DFT results

LaMg<sub>8</sub>(110) surface (space group No. 139), 6.8 Å thin film by HSEsol (remark: doubtful: it includes the strain energy of another functional's geometry) → E<sub>surf</sub> 0.77 J/m²
CuLaS<sub>2</sub>(11-20) surface (space group No. 156), 8.1 Å thin film by MACE-MPA-0 (machine-learned potential) → E<sub>surf</sub> 0.48 J/m²
Nb8Ru (space group I4/mmm), (101) surface, 12.3 Å film by DFT-HSE06 (remark: doubtful: it includes the strain energy of another functional's geometry) → E<sub>surf</sub> 2.66 J/m²
InZnAuBa(11-20) surface (space group No. 160), 4.5 Å thin film by PET-MAD-S 1.6 (machine-learned potential) → E<sub>surf</sub> 0.70 J/m²
SrBaSi(100) surface (space group No. 62), 4.2 Å thin film by HISS+SOC (remark: doubtful: it includes the strain energy of another functional's geometry) → E<sub>surf</sub> 0.47 J/m²
Ni<sub>2</sub>NpGe<sub>2</sub>(100) surface (space group No. 139), 6.0 Å thin film by PBEsol+SOC (remark: not the ground state; doubtful) → E<sub>surf</sub> 1.62 J/m²
YTaN2 (space group Pnma), (010) surface, 4.8 Å film by PET-MAD-S 1.6 (machine-learned potential) → E<sub>surf</sub> 2.12 J/m²
Pt3Pd2Cu (space group P-3m1), (10-10) surface, 9.4 Å film by DFT-PBEsol → E<sub>surf</sub> 2.09 J/m²
Ir<sub>3</sub>Cr(0001) surface (space group No. 194), 8.5 Å thin film by MACE-MPA-0 (machine-learned potential) → E<sub>surf</sub> 2.42 J/m²
CuSc<sub>3</sub>(100) surface (space group No. 62), 9.2 Å thin film by vdW-DF2 (remark: doubtful: it includes the strain energy of another functional's geometry) → E<sub>surf</sub> 1.19 J/m²
K<sub>3</sub>H<sub>2</sub>F(100) surface (space group No. 71), 3.9 Å thin film by DFT-PBEsol → E<sub>surf</sub> 0.23 J/m²
Mn4NiAuN2 (space group P-6m2), (11-20) surface, 7.0 Å film by DFT-PBEsol → E<sub>surf</sub> 2.04 J/m²
TiNi4P2 (space group P42/mnm), (001) surface, 7.0 Å film by DFT-HSE06 (remark: doubtful: it includes the strain energy of another functional's geometry) → E<sub>surf</sub> 2.05 J/m²
IrCaO<sub>3</sub>(0001) surface (space group No. 148), 19.4 Å thin film by MACE-MPA-0 (machine-learned potential) → E<sub>surf</sub> 0.65 J/m²
IrCr(100) surface (space group No. 51), 10.4 Å thin film by DFT-r2SCAN → E<sub>surf</sub> 2.69 J/m²
NbLaPO(100) surface (space group No. 129), 12.0 Å thin film by SevenNet-l3i5 (machine-learned potential) → E<sub>surf</sub> 1.07 J/m²
Pd<sub>2</sub>Ge(101) surface (space group No. 139), 13.3 Å thin film by sX-LDA (remark: doubtful: it includes the strain energy of another functional's geometry) → E<sub>surf</sub> 0.85 J/m²
OsBa<sub>2</sub>H<sub>6</sub>(111) surface (space group No. 225), 13.8 Å thin film by DFT-HSE06 → E<sub>surf</sub> 0.40 J/m²
AuIn4Sb (space group R-3m), (11-20) surface, 6.9 Å film by DFT-HSE06 (remark: doubtful: it includes the strain energy of another functional's geometry) → E<sub>surf</sub> 0.43 J/m²
NiZrGe(001) surface (space group No. 62), 3.6 Å thin film by PET-OMAD-S (machine-learned potential) → E<sub>surf</sub> 2.15 J/m²
Ir<sub>3</sub>Se<sub>2</sub>Te<sub>4</sub>(110) surface (space group No. 12), 15.4 Å thin film by DFT-PBEsol → E<sub>surf</sub> 1.26 J/m²
NbTiZrN<sub>3</sub>(010) surface (space group No. 15), 4.7 Å thin film by DFT-PBEsol → E<sub>surf</sub> 2.65 J/m²
PdCoP(100) surface (space group No. 129), 8.9 Å thin film by optB88-vdW (remark: doubtful: it includes the strain energy of another functional's geometry) → E<sub>surf</sub> 1.86 J/m²
K<sub>2</sub>CsAsO<sub>4</sub>(100) surface (space group No. 121), 9.6 Å thin film by DFT-r2SCAN → E<sub>surf</sub> 0.40 J/m²